| crystal | symmetry | system | theory | remark | density of states within about 0.4 eV of the Fermi level [states/eV per atom] |
|---|---|---|---|---|---|
| As4Y3Zr | No. 65 | Zn_As (next to 4 Y and 2 Zr), 1 out of 16 | r2SCAN-L | doubtful: the average over energy may be far from the value at the Fermi level itself, and can even change the other way | 0.282 |